Calculated properties

RbErTe4 (space group #125)
functional: r2SCAN+rVV10
electron effective mass: 0.62 m_e

Sr4AlNbO8 (space group P21/c)
functional: r²SCAN
electron effective mass: 1.80 m_e

Hg3Te2I2 (space group #15)
functional: r2SCAN+rVV10
electron effective mass: 0.29 m_e

RbTl2F8 (space group #12)
functional: r²SCAN
electron effective mass: 2.40 m_e

CdIn2CrCl6 (space group I4/m)
functional: r2SCAN+U+rVV10
electron effective mass: 1.20 m_e

strontium tetrafluoroborate (space group #164)
functional: r2SCAN+rVV10
electron effective mass: 0.72 m_e

AgIrS2 (space group #166)
functional: r²SCAN
electron effective mass: 0.34 m_e

Rb3Ho3PaS8 (space group #166)
functional: r2SCAN+rVV10
electron effective mass: 0.78 m_e

BeMnPaO5 (space group #15)
functional: r2SCAN+U
electron effective mass: 4.00 m_e

Na2TlMnF8 (space group #12)
functional: r2SCAN+U
electron effective mass: 3.90 m_e

NaBC6H3F5 (space group #4)
functional: r2SCAN+rVV10
electron effective mass: 0.73 m_e

Cs3Rb3MgF8 (space group #166)
functional: r²SCAN
electron effective mass: 0.68 m_e

Y6ZnSi2S14 (space group #143)
functional: r²SCAN
electron effective mass: 0.86 m_e

C26H34Br4Ru2 (space group P-1)
functional: r2SCAN+rVV10
electron effective mass: 4.40 m_e

Li4YSbO6 (space group C2)
functional: r²SCAN
electron effective mass: 0.54 m_e

HgCdGeO4 (space group #63)
functional: r²SCAN
electron effective mass: 0.27 m_e

Ac2ONI (space group #119)
functional: r2SCAN+rVV10
electron effective mass: 0.41 m_e

BaRh2Si9 (space group #15)
functional: r²SCAN
electron effective mass: 0.76 m_e

Li3Sc2PuS6 (space group #12)
functional: r²SCAN
electron effective mass: 11.00 m_e

SrSb2F10 (space group #9)
functional: r2SCAN+rVV10
electron effective mass: 1.80 m_e

MgFeGe2O6 (space group #14)
functional: r2SCAN+U
electron effective mass: 0.39 m_e

Ag3CuI4 (space group #121)
functional: r2SCAN+rVV10
electron effective mass: 0.20 m_e

KNaTe (space group #62)
functional: r2SCAN+rVV10
electron effective mass: 0.25 m_e

monoclinic strontium iron tungstate
functional: r2SCAN+U
electron effective mass: 2.40 m_e

AsTeBr (space group #156)
functional: r2SCAN+rVV10
electron effective mass: 0.27 m_e

LaCeO2Se (space group #156)
functional: r²SCAN
electron effective mass: 2.50 m_e

C18H14Cl2N2Pd (space group #15)
functional: r2SCAN+rVV10
electron effective mass: 4.80 m_e

C8H13CdCl2N5O4 (space group #2)
functional: r2SCAN+rVV10
electron effective mass: 14.00 m_e

Rb2TlZn2F7 (space group #139)
functional: r²SCAN
electron effective mass: 0.60 m_e

C18H28N2Si2 (space group #2)
functional: r2SCAN+rVV10
electron effective mass: 7.20 m_e

kesterite Cu2BeSnSe4
functional: r²SCAN
electron effective mass: 0.13 m_e

RbAu(SO4)2 (space group C2/m)
functional: r²SCAN
electron effective mass: 2.20 m_e